Computed values

* rutile (titanium(IV) oxide), Tc at the Ti position (Tc_Ti), total magnetization (μB): 0 for q = +3, 1 for q = +2: hybrid DFT (HSE06) (remark: depends on the cell's size; such values missed their lab check) emission FWHM at 0 K for electron capture in charge state +3 0.57 eV
* formation of [Cd(H3SiO4)2(H2O)4] from [Cd(H3SiO4)(H2O)5]⁺ and H3SiO4⁻ in aqueous solution with loss of H2O, ligand, in any protonation state: silicate: PBE0-D3(BJ)/SMD//B3LYP-D4 with no outer waters (remark: the same calculation in ωB97M-V/SMD missed its lab check; the method's mean absolute error on like measurements is 10.0 log units) log10 K_assoc at T = 25 °C 8.2
* amorphous indium-zinc oxide (1:5 In:Zn), Zn atom (bonded to 4 O; 3.75 Å from the defect) at an O vacancy (charge +2; the missing O was bonded to 4 Zn; nearest metals Zn at 2.2 Å, Zn at 2.2 Å, Zn at 2.3 Å, Zn at 2.6 Å and In at 2.9 Å): DFT (r2SCAN) (remark: such values missed their lab check; a learned potential made the glass) electric quadrupole interaction constant C_Q(⁶⁷Zn) 18.6 MHz, EFG asymmetry parameter η 0.34
* ordered Hf0.5Zr0.5O2 (space group No. 7), F–Ti complex (F_O–Ti_Hf), polar orthorhombic phase, Hf and Zr in alternate (001) planes, charge -1, spin 1, on the O site with 2 Hf and 1 Zr at a mean 2.11 Å, about C1 symmetry: PBEsol on HSE06 geometries total spin population on the F atoms 0.03 electrons, total spin population on the Hf atoms 0.06 electrons, total spin population on the O atoms 0.28 electrons, total spin population on the Ti atoms 1.42 electrons, total spin population on the Zr atoms 0.21 electrons
* CH3CH2CH2CH* → CH3CH2CH2C* + H* step on a θ-CuAl2(101) slab with mixed Al/Cu termination: rev-vdW-DF2 (remark: not checked against measurements) ΔE_rxn (species adsorbed separately) 0.41 eV
* the transition state of the gas-phase oxidative addition Mo(EtCp)2 + CH3OH → MoH(CH3O)(EtCp)2, triplet path: ωB97X-D3(BJ) imaginary frequency ν‡ (absolute value) 905 cm-1, net charge of the first reactant fragment from Hirshfeld population analysis 0.35 e, net spin population on the first reactant fragment 1.69
* amorphous Ga-Zn oxide (Ga:Zn = 1:1), Zn atom (bonded to 4 O; 3.50 Å from the defect) at interstitial H (charge +1; as a hydroxyl; nearest metals Ga at 2.4 Å, Zn at 2.5 Å, Ga at 2.6 Å, Zn at 3.1 Å and Zn at 3.1 Å): DFT (r2SCAN) (remark: not checked against measurements; a learned potential made the glass; includes a lasting rearrangement of the glass; without the cell's charged background, about 0.2 eV higher per unit of positive charge; with the core hole its sign may differ) Zn 1s XPS binding energy shift (initial-state approximation) referenced to the mean of all Zn sites in the defect-free film -0.20 eV, ΔEB(Zn 1s, initial state) with respect to the same site in the defect-free cell 0.13 eV
* diamond cubic Si (space group Fd-3m), Pt on Si's site next to S on Si's site, net spin 1 μB at charge +1 and 2 μB at charge 0: DD-r2SCAN + one-dimensional multiphonon theory with HSE06 coupling (remark: the spin is unsure; from an extrapolated curve; other routes probably dominate; such values missed their lab check badly, and real capture can be far faster) hole capture cross section by direct multiphonon emission at 300 K for the defect in charge state 0 1.3e-21 cm²
* ZnInGaO4 (IGZO) (space group No. 160), Ta at the Zn position (Ta_Zn), ordered host, 1×10²⁰ defects per cm³ in charge state +3, excluding free-carrier scattering: PBEsol (partly with r2SCAN force constants) + T-matrix and Boltzmann transport (remark: the same calculation in r2SCAN missed its lab check on dopants that give free carriers; the defect's scattering is probably a little low; the real, disordered material conducts heat much less well) average phonon-defect relaxation rate 1/τ at 0.5 THz, force-constant change only 0.053 ns⁻¹, average phonon-defect relaxation rate 1/τ at 1 THz, force-constant change only 1.3 ns⁻¹
* amorphous 3:1:1 indium-gallium-zinc oxide, O atom (bonded to 1 In, 1 Ga and 1 Zn; 2.36 Å from the defect) at interstitial H (charge -1; as a hydroxyl; nearest metals Ga at 2.5 Å, In at 2.6 Å, In at 2.7 Å, Zn at 2.8 Å and In at 2.8 Å): DFT (r2SCAN) (remark: such values missed their lab check; a learned potential made the glass; it may ionize in a larger cell; metals trap two of the electrons, and in HSE06 such forms are almost never as stable as charge +1) ¹⁷O quadrupole coupling constant (C_Q) 5.38 MHz, EFG asymmetry parameter η 0.52
* cubic gallium monophosphide, Cd–vacancy complex (Cd_Ga–v_P), charge -2, atom: P with 3 Ga at 2.32 to 2.33 Å and 1 Cd at 2.59 Å, 2.6 Å from the defect: DFT (r2SCAN) QTAIM atomic charge of P in the ground state -0.80 e, defect-induced change in the Bader charge on phosphorus 0.00 e
* monoclinic HfO2 (space group P21/c), Ba on Hf's site next to interstitial H, charge 0, spin 1/2, about C1 symmetry, nucleus: O with 3 Hf at 2.05 to 2.12 Å, 2.65 Å from the atom with the most spin: hybrid DFT (HSE06) (remark: this charge is never the stable one) isotropic ¹⁷O HFCC -6.60 MHz, axial component of the ¹⁷O hyperfine tensor, (A∥ − A_iso)/2 -4.31 MHz, CQ(¹⁷O) -0.72 MHz, EFG asymmetry parameter η 0.79, local spin population from Voronoi analysis 0.024 electrons, s-projected spin magnetization within the atom's PAW sphere 0.001 electrons